When a (0001)-oriented film of Ti3W4 intermetallic (≈13-Å-thick layer, film plane {111} in the underlying cubic frame) is calculated with r2SCAN meta-GGA, the work function φ is 4.54 eV.